Calculated properties

Crystal	Symmetry	Method	Remark	Energy relative to the composition-weighted average of SiO2 and GeO2 in their P6222 forms [meV per atom]
Si2GeO6	C222, No. 21	PBE	doubtful: it includes the strain energy of another functional's geometry	4.747